Simulation summary

1. monoclinic HfO$_2$ (space group P2$_1$/c, No. 14), substitutional Re impurity at the Hf site ($\mathrm{Re_{Hf}}$), M$_{tot}$ = 0 μ_B at q = +3, M$_{tot}$ = 1 μ_B at q = +2: DD-r2SCAN (remark: such values missed their lab check) vertical emission energy if radiative (electron capture at charge +3) 4.11 eV, vertical photoionization energy (electron release from charge +2) 5.97 eV
2. 4H-SiC (space group P6$_3$mc, No. 186), substitutional Re impurity at the Si site ($\mathrm{Re_{Si}}$), Si(h) site, total magnetization 1 μ_B (q = 0) and 0 μ_B (q = -1): DD-r2SCAN (remark: such values missed their lab check) vertical emission energy if radiative (electron capture at charge 0) 0.45 eV, vertical photoionization energy (electron release from charge -1) 0.92 eV, vertical emission energy if radiative (hole capture at charge -1) 2.58 eV, vertical photoionization energy (hole release from charge 0) 3.05 eV